| Formula | Symmetry | Functional | E_f [eV/atom] |
|---|---|---|---|
| delafossite AgFeO₂ | R3̄m, rhombohedral | r2SCAN+U | -1.17 |
| NbO₃Rb | P4mm, tetragonal | HSEsol | -2.60 |
| FeInO₈V₂ | Pnnm, orthorhombic | r2SCAN+U | -2.13 |
| CuGaPt₂ | P4/mmm, tetragonal | r2SCAN | -0.51 |
| MgNi₂O₃ | P4/mmm, tetragonal | r2SCAN+U | -1.85 |
| BeCuGaHgTe₄ | I4̄, tetragonal | r2SCAN+rVV10 | -0.28 |
| Cu2TaNiTe4 | Fmm2 | r2SCAN+rVV10 | -0.17 |
| CaLaNi₄Si₄ | Cmmm, orthorhombic | r2SCAN | -0.71 |